formula  system  functional  largest O-Cr-O angle [degrees]
gaseous CrO2H(OiPr)  name: hydrido(isopropoxo)dioxochromium  ωB97X-D3(BJ)  117